Computed values

With DFT-r2SCAN, we obtain for an O atom (bonded to 3 In and 1 Ga; 3.16 Å from the defect) at interstitial H (charge +1; as a hydroxyl; nearest metals Ga at 2.5 Å, Ga at 2.6 Å, In at 2.6 Å, Ga at 2.9 Å and Zn at 3.1 Å) in amorphous InGaZnO4 (a-InGaZnO4) (remark: such values missed their lab check; a learned potential made the glass) a ¹⁷O NMR quadrupolar coupling parameter C_Q of 3.61 MHz and a quadrupolar asymmetry parameter η_Q of 0.37.